compound & case & functional & remark & dissociation energy at 0 K [eV] \\
\hline
the gas-phase dissociation CoCl2(AsH3) → CoCl2 + AsH3 & - & r2SCAN-D4//ωB97X-D3(BJ) & not checked against measurements & 0.59 \\
gas-phase dissociation Sn(NMe2)3 → Sn(NMe2)2 + NMe2 & - & r2SCAN-D4//ωB97X-D3(BJ) & not checked against measurements & 0.82 \\
gas-phase dissociation Mo(NtBu)2H → Mo(NtBu)2 + H & - & B2GP-PLYP-D3(BJ)//ωB97X-D3(BJ) & not checked against measurements; a ground state's spin is unsure & 3.19 \\
the gas-phase dissociation HMe-amd → CH3NHCNCH3 + CH3 & parent molecule: N,N'-dimethylacetamidine & CCSD(T)//ωB97X-D3(BJ) & not checked against measurements & 3.80 \\